First-principles data

formula, symmetry, system, lab value, theory, remark, result
trigonal N2Sc3Sn2Ti, #156, -, -, DFT-r2SCAN, -, computed band gap 0.00 eV
WTiSSe3, C2/m, at 2 GPa, -, rev-vdW-DF2, -, computed band gap 0.00 eV
CsBaHgBi, F-43m, -, -, DFT-r2SCAN, -, volume 41.6 Å3/atom
triclinic C12H10Br2ZnN2O4, #2, -, -, rVV10, -, volume 11.1 Å3/atom
cubic Ba2HfMoO6, #225, -, -, DFT-PBEsol, -, B_0 184 GPa
tetragonal Ag2O2PtSe2Sr2, #139, -, -, DFT-HSE06, doubtful: it includes the strain energy of another functional's geometry, E_form -1.26 eV/atom
orthorhombic Cd8SeTe7, #42, -, -, DFT-HSE06, -, computed band gap 1.46 eV
cubic tetramanganese nitride, #221, "+1.6% uniaxial strain along [111], other dimensions held", unstrained Mn4N (Pm-3m): saturation moment per atom = 0.24 μB (net moment per unit cell of Mn4N), DFT-HSE06, -, magnetic moment 3.07 Bohr magnetons per atom
monoclinic AsLa3S3, #11, "+1.6% uniaxial strain along [001], other dimensions held", -, DFT-HSE06, -, computed minimum direct band gap 0.856 eV; energy relative to the unstrained structure 2.222 meV atom⁻¹; uniaxial stress (tension positive) 1.507 GPa
monoclinic Ag4Sn, #12, -, -, PBEsol+D3(BJ), doubtful, density of states within about 0.2 eV of the Fermi energy 0.268 states/eV per atom
trigonal S5Se3Sn2Zr2, #156, -, -, HSE06+D3, -, computed minimum direct band gap 2.055 eV
orthorhombic CoCuRu2W4, #38, -1% uniaxial strain along [001], -, DFT-PBEsol, -, computed band gap 0.00 eV
monoclinic Co3Ni2Pt, #10, +1.5% uniaxial strain along [010], -, DFT-r2SCAN, -, volume 11.8 Å3/atom
orthorhombic CdMg3Te4, #25, -, -, DFT-PBEsol, -, average electron effective mass 0.15 m_0
rhombohedral AlGaSe2Te, #160, -, -, v2-sregTM, -, average electron effective mass 0.14 m_0
monoclinic PSi2Te3Y6, #12, +1% biaxial strain in the (001) plane, -, PET-OMat-S (machine-learned potential), -, volume 27.2 Å3/atom
Cd2Ga2Sn3, C2/c, P-1 order with 75% unlike pairs, -, DFT-HSE06, doubtful: it includes the strain energy of another functional's geometry, E_form 0.13 eV/atom
monoclinic Ba3IrO6, #12, +2.4% biaxial strain in the (010) plane, -, MACE-MPA-0 (machine-learned potential), -, energy relative to the unstrained structure 6.661 meV atom⁻¹; mean biaxial stress (tension positive) 2.439 GPa
HfZr2VN4, Cm, "+1.5% uniaxial strain along [100], other dimensions held", -, DFT-PBEsol, -, magnetic moment 0.00 Bohr magnetons per atom
tetragonal CsO4Rb2Tc, #121, -, -, DFT-PBEsol, -, single-crystal elastic constant C44 8.04 GPa; Voigt-Reuss-Hill Poisson ratio ν_VRH 0.347; longitudinal wave velocity of the polycrystalline aggregate 3.093 km/s; transverse sound velocity v_t of the polycrystalline aggregate 1.498 km/s; θ_D from elastic constants 180.7 K
Nb4MoSi3C8, P3m1, -1.6% biaxial strain in the (0001) plane, -, DFT-HSE06, -, density of states within about 0.4 eV of the Fermi energy 0.334 states/eV per atom
monoclinic LaMoN3, #11, -, -, DFT-r2SCAN, -, average electron effective mass 1.03 m_0
C40 niobium disilicide, -, +3% biaxial strain in the (10-10) plane, "unstrained NbSi2 (C40, P6222): a = 4.79, c = 6.58 Å; unstrained NbSi2 (hexagonal, P6222): density = 5.7 g/cm³ (298 K)", DFT-r2SCAN, -, unit-cell parameter c 6.773 Å; density 5.406 g/cm^3; average nearest-neighbor distance 2.635 Å; d_min(Nb–first shell) 2.666 Å; maximum distance from Nb to its first-shell neighbors 2.891 Å; (10-10) out-of-plane strain -1.042 %
Mg2Au2Ga, P4/mbm, -, -, DFT-r2SCAN, -, computed band gap 0.00 eV
AgZrPO5, C2/c, -, -, DFT-r2SCAN, -, "lattice constant a 7.151 Å; lattice parameter b 8.734 Å; unit-cell parameter c 7.649 Å; density 4.837 g/cm^3; average nearest-neighbor distance 1.741 Å; ∠(a, c) of the conventional cell 117.0 °"
rhombohedral MoS3SeTi, #160, -, -, BEEF-vdW, -, computed band gap 0.00 eV
Cs4WO5, I4, -, -, DFT-PBEsol, -, lowest zone-centre optic mode frequency (negative when imaginary) -67.43 cm^-1; one-third of the trace of the high-frequency dielectric tensor 3.458; long-wavelength refractive index n_∞ averaged over polarisation directions 1.859; linear birefringence (e-ray index minus o-ray index) -0.118
SrLa2S2F4, I4/mmm, -, -, DFT-PBEsol, without LO-TO splitting, highest Γ-point phonon frequency 378 cm^-1
trigonal BaO6RhS, #149, +1.5% shear strain between [0001] and [11-20], -, DFT-HSE06, -, magnetic moment 0.11 Bohr magnetons per atom
orthorhombic Ag2Pd4Zn, #71, -, -, DFT-PBEsol, -, E_form -0.18 eV/atom
rhombohedral As2CaMg2O8, #148, -, -, TASK, -, computed minimum direct band gap 5.555 eV
IrI3, C2/m, -, -, r²SCAN+rVV10, -, G_VRH 13.65 GPa; Hill-averaged Young's modulus 34.34 GPa; Voigt-Reuss-Hill Poisson ratio ν_VRH 0.258